Crystal & Symmetry & Case & Functional & Remark & Result \\
\hline
Na3Ag2F5 & Immm & (010) surface, 9.7 Å film & SevenNet-0 (machine-learned potential) & - & E$_{surf}$ 0.2 J/m² \\
Zn$_{2}$PI & - & ultrathin sheet & HSE06@PBE & doubtful & VBM depth below vacuum 4.5 eV \\
ullmannite-type PdSbS & P2$_{1}$3 & (001) face, 6.3 Å film & PBE & - & electron work function 4.8 eV \\
Sn$_{3}$SiS$_{4}$Se$_{4}$ & - & ultrathin sheet & HSE06@PBE & - & calculated bandgap 1.2 eV \\
orthorhombic Co$_{3}$Ir & Imm2 & - & PBE & - & volume 12 Å³/atom \\
monoclinic AlSe (aluminium monoselenide) & C2/m & ultrathin sheet, 4 layers & r2SCAN+D4 & - & VBM depth below vacuum 5.1 eV \\
Zn2BVAs4 & I-4 & - & PET-OMAD-S (machine-learned potential) & - & volume 19 Å³/atom \\
InGa3Al2N6 & Cm & Mn substituting for Al (site 1 of 2), 25% Mn & HSE06 & doubtful & calculated largest gap near E$_{F}$ 1.359 eV \\
Ni3Sn-type Mg$_{3}$Cd & - & (0001) face, 10.1 Å film & PBEsol & doubtful: it includes the strain energy of another functional's geometry & E$_{surf}$ 0.6 J/m² \\
trigonal ZnSiN$_{2}$ (zinc silicon nitride) & P3m1 & (11$\bar{2}$0) face, 4.6 Å film & PBE & - & electron affinity (EA) 4.4 eV \\
Co3Pd & Pmmm & (110) surface, 4.1 Å film & PBE & - & N(E) within ~0.2 eV of E$_{F}$ 1.055 states/eV per atom; spin polarization around the Fermi energy -72.80 %; maximum site-projected spin moment 1.864 Bohr magnetons \\
cubic MoNiSi & F$\bar{4}$3m & Cu incorporated on the Ni sublattice, 1 in 8 & PBE & - & ΔE$_{sub}$ 1.5 eV \\